Calculated properties

rev-vdW-DF2 predicts that the reaction Co(CH3C(CH2)CH3)Cl* → CoCl* + CH3C(CH2)CH3* on Al/Co-terminated CoAl(110) (remark: the saddle has no imaginary mode on a rigid slab; the program warned about an electronic state) has a stretched Co-C bond length in the TS geometry (bond breaking) of 2.86 angstrom, a net Bader charge of the adsorbate at the transition state of -1.24 e and a ZPE(TS) − ZPE(reactant state) of -0.04 eV.

rev-vdW-DF2 gives the reaction CoCp(CO)2* → CoCp(CO)* + CO* on Co/Si-terminated CoSi(100) a stretched Co-C bond length in the TS geometry (bond breaking) of 2.40 angstrom, an abs(ν_imag) at the TS, rigid slab of 59 cm⁻¹, a net Bader charge of the adsorbate at the transition state of -0.46 e and a ZPE(TS) − ZPE(reactant state) of -0.07 eV.